[DFT (r2SCAN)] Nb₂Os₃Sn₂ (No. 160) (remark: doubtful: the gap is so narrow that the bands may be inverted): hole mass (harmonic mean over directions) = 0.459 m_e
[r²SCAN+D3(BJ)] 1T-hafnium disulfide: hole mass (harmonic mean over directions) = 0.783 m_e
[TASK] ordered Mg₀.₅Hg₀.₅Te (No. 38): hole mass (harmonic mean over directions) = 0.257 m_e
[DFT (r2SCAN)] Zr₃Si₄C₇ (No. 160): hole mass (harmonic mean over directions) = 1.688 m_e